DFT results

- Ru (0001), bare, reaction Ru(EtCp)2 → C14H17Ru* + H* (by C-H scission; Ru(EtCp)2 = bis(ethylcyclopentadienyl)ruthenium) at a full inhibitor layer of 1,3-diisopropylimidazol-2-ylidene (bound by IiPr → C9H15N2* + ½ H2; 1.9 per nm²), less one molecule per cell,, lateral cell area 1.57 nm², under 10 Pa of gas: transition-state theory on r2SCAN+rVV10 (remark: not checked against measurements; assumes that the H is carried off; with estimated vibrations) lg(r_net / s⁻¹) per site, competing pathways excluded, T = 150 °C 4.2, lg(r_net / s⁻¹) per site, competing pathways excluded, T = 250 °C 4.1, lg(r_net / s⁻¹) per site, competing pathways excluded, T = 350 °C 4.1